DFT results

We ran GGA-PBEsol on Zr3CN2 [#164] (using the Ti3CN2 cell parameters) and found that its ab-plane electron-phonon resistivity at 300 K is 6.333 micro-ohm cm, its phonon-limited resistivity along the c axis at 300 K is 5.780 micro-ohm cm, its λ_ep is 0.460 and its electronic mean free path at T = 300 K is 13.22 nm.
As measured, Nb2AlC (P63/mmc) has a resistivity of 29 μΩ cm (300 K) and a resistivity of 29.4 μΩ cm (ceramic). We ran GGA-PBEsol on Nb2AlC [R3m] and found that its ab-plane electron-phonon resistivity at 300 K is 11.69 micro-ohm cm, its phonon-limited resistivity along the c axis at 300 K is 65.41 micro-ohm cm, its λ_ep is 0.369 and its electronic mean free path at T = 300 K is 8.757 nm.
When W4Ag [I4/mmm] is calculated with r²SCAN, the ab-plane electron-phonon resistivity at 300 K is 106.2 micro-ohm cm, the phonon-limited resistivity along the c axis at 300 K is 71.94 micro-ohm cm, the λ_ep is 1.390 and the electronic mean free path at T = 300 K is 2.101 nm.
We ran GGA-PBEsol on HfW3 [#123] (using the HfNb3 cell parameters) and found that its ab-plane electron-phonon resistivity at 300 K is 13.91 micro-ohm cm, its phonon-limited resistivity along the c axis at 300 K is 15.01 micro-ohm cm, its λ_ep is 0.606 and its electronic mean free path at T = 300 K is 5.896 nm.
When YAg2Al [#194] is calculated with GGA-PBEsol, the ab-plane electron-phonon resistivity at 300 K is 19.32 micro-ohm cm, the phonon-limited resistivity along the c axis at 300 K is 38.54 micro-ohm cm, the λ_ep is 0.424 and the electronic mean free path at T = 300 K is 6.110 nm.
When CaAg3Si [I4mm] is calculated with GGA-PBEsol, the ab-plane electron-phonon resistivity at 300 K is 19.13 micro-ohm cm, the phonon-limited resistivity along the c axis at 300 K is 14.51 micro-ohm cm, the λ_ep is 0.437 and the electronic mean free path at T = 300 K is 7.499 nm.
When TiTaAlC [#187] is calculated with r²SCAN, the ab-plane electron-phonon resistivity at 300 K is 17.31 micro-ohm cm, the phonon-limited resistivity along the c axis at 300 K is 34.67 micro-ohm cm, the λ_ep is 0.211 and the electronic mean free path at T = 300 K is 10.31 nm.
When CaAuAl [P-62m] (on the lattice of CaCuAl) is calculated with r²SCAN, the ab-plane electron-phonon resistivity at 300 K is 18.43 micro-ohm cm, the phonon-limited resistivity along the c axis at 300 K is 17.70 micro-ohm cm, the λ_ep is 0.331 and the electronic mean free path at T = 300 K is 9.147 nm.
When ZrAl2Si [#119] is calculated with GGA-PBEsol, the ab-plane electron-phonon resistivity at 300 K is 24.99 micro-ohm cm, the phonon-limited resistivity along the c axis at 300 K is 54.07 micro-ohm cm, the λ_ep is 0.228 and the electronic mean free path at T = 300 K is 13.00 nm.
When YZn3Al4 [#123] is calculated with r²SCAN, the ab-plane electron-phonon resistivity at 300 K is 9.097 micro-ohm cm, the phonon-limited resistivity along the c axis at 300 K is 30.99 micro-ohm cm, the λ_ep is 0.247 and the electronic mean free path at T = 300 K is 18.93 nm.
We ran r²SCAN on Ta4W5 [#164] and found that its ab-plane electron-phonon resistivity at 300 K is 6.273 micro-ohm cm, its phonon-limited resistivity along the c axis at 300 K is 8.244 micro-ohm cm, its λ_ep is 0.318 and its electronic mean free path at T = 300 K is 13.23 nm.
When Cu6AlGe [#187] is calculated with r²SCAN, the ab-plane electron-phonon resistivity at 300 K is 7.151 micro-ohm cm, the phonon-limited resistivity along the c axis at 300 K is 5.432 micro-ohm cm, the λ_ep is 0.303 and the electronic mean free path at T = 300 K is 13.94 nm.